Calculated properties

We ran PBE on KYPt2Bi2 (Pmm2) and found that its formation energy is -0.49 eV/atom. We ran PBEsol on FeCdSeTe (Pmmm, no. 47) (lattice parameters set to CdFeSTe values) and found that its net magnetic moment μ is 0.00 μB/atom. When ordered Zr0.5Ti0.5N (P2/m, no. 10) ([001] axis strained uniaxially by -1.2%) is calculated with r²SCAN, the electronic DOS in a window of about ±0.4 eV centered on the Fermi energy is 0.377 states/eV per atom, the E(ε) − E(0) is 1.855 meV/atom and the uniaxial stress (+ tensile, − compressive) is -4.604 GPa. When MoV3Ti2N6 (P3m1, no. 156) (P = 5 GPa) is calculated with MACE-MPA-0 (machine-learned potential), the cell volume per atom is 9.1 Å3/atom.